The band of the Si-O stretch of OH bonded to Hf and Si (one mode per cell) at the reacting site before the step O-HfCl3* + tBuOH → O-HfCl2(OtBu)* + HCl (earlier: HfCl4 binds at O-H and loses Cl as HCl) on hydroxylated (101) face of α-cristobalite SiO2 with 4.9 OH nm⁻² present as single silanols (cell area 1.6 nm²) was studied in rev-vdW-DF2, where its mean length of the stretching bonds equals 1.688 Å.